Computed values

We ran r²SCAN+rVV10//rev-vdW-DF2 on CH3C(CH2)O(ads) → CH3C(CH)O(ads) + H(ads) on the Ru(0001) surface (remark: not checked against measurements) and found that its reaction energy at infinite separation of the adsorbed species is -0.34 eV. We ran RPBE//rev-vdW-DF2 on the reaction CH3CHC* → CH2CHC* + H* on Mo(110) (remark: not checked against measurements) and found that its reaction energy at infinite separation of the adsorbed species is -0.35 eV.